Simulation summary

ordered ScAl0.5Ga0.5O3 in No. 146, (0001) biaxial strain, ε = +3.6%
functional: PBE
orientationally averaged effective hole mass (harmonic average): 0.945 m_0
ΔE vs. the undeformed cell: 32.41 meV per atom
average in-plane stress (tensile positive): 13.52 GPa

ZnCr2O4 in No. 141, (001) biaxial strain, ε = +1.5%
functional: PBEsol
orientationally averaged effective hole mass (harmonic average): 2.398 m_0
largest on-site spin moment: 2.699 μ_B
ΔE vs. the undeformed cell: 3.393 meV per atom
average in-plane stress (tensile positive): 3.797 GPa

YGa2N3 in No. 8
functional: r2SCAN
orientationally averaged effective hole mass (harmonic average): 2.453 m_0

BaSnZr2O6 in No. 25, (010) in-plane biaxial strain of -3.6%, no out-of-plane cell relaxation
functional: r2SCAN
remark: doubtful
orientationally averaged effective hole mass (harmonic average): 1.496 m_0

GeSi13 in No. 160, (0001) biaxial strain, ε = -1%
functional: optB88-vdW
orientationally averaged effective hole mass (harmonic average): 0.234 m_0

NaAgH2O2 in Pma2
functional: PBEsol
remark: doubtful
orientationally averaged effective hole mass (harmonic average): 2.381 m_0

ordered In0.5Ga0.5S0.5Se0.5 in No. 160, uniaxial strain ∥ [11-20]: +3%
functional: r²SCAN+rVV10
orientationally averaged effective hole mass (harmonic average): 0.287 m_0

Ga2Al3BN6 in No. 156
functional: RPBE
orientationally averaged effective hole mass (harmonic average): 0.676 m_0

SnTiI8 in P2
functional: MS2
remark: doubtful
orientationally averaged effective hole mass (harmonic average): 0.714 m_0

Se in No. 152
functional: PBE+D3(BJ)
orientationally averaged effective hole mass (harmonic average): 0.226 m_0
measured: hole mass 1.4 m_e (trigonal, density-of-states)

HfSn2SiO8 in No. 156
functional: AM05
orientationally averaged effective hole mass (harmonic average): 3.220 m_0

Li6Hf2Se7 in C2/c
functional: PBE
remark: doubtful
orientationally averaged effective hole mass (harmonic average): 0.627 m_0

LaHfNO2 in No. 51, P = 6 GPa
functional: r2SCAN
orientationally averaged effective hole mass (harmonic average): 0.627 m_0

ordered Ga0.5Al0.5N in No. 156, (0001) biaxial strain, ε = +3%
functional: PBE
orientationally averaged effective hole mass (harmonic average): 0.576 m_0

ordered GaP0.2As0.8 in No. 160, (0001) biaxial strain, ε = +0.5%
functional: PBEsol
orientationally averaged effective hole mass (harmonic average): 0.092 m_0
ΔE vs. the undeformed cell: 0.492 meV per atom
average in-plane stress (tensile positive): 0.836 GPa

ordered W0.25Mo0.75O3 in No. 6
functional: PBE
orientationally averaged effective hole mass (harmonic average): 1.752 m_0